Simulation summary

* SiO<sub>2</sub>(101) in the α-cristobalite phase functionalized with Si-H groups at 4.9 nm⁻², aniline adsorbed, surface cell area 1.63 nm²: transition-state theory on r2SCAN+rVV10 (remark: not checked against measurements) 150 °C rate constant for desorption as the intact molecule, as log10(k/s⁻¹) 12.5